LDA (VWN) gives a two-dimensional crystal of tungsten disulfide (P63/mmc, hexagonal) (3-layer-thick film) (remark: doubtful: it includes the strain energy of another functional's geometry) a cleaving energy of 0.2 J/m2.

PBE+D3(BJ) predicts that a two-dimensional crystal of YBiSSe2 (R3m, rhombohedral) (3-layer-thick film) has a cleaving energy of 0.5 J/m2.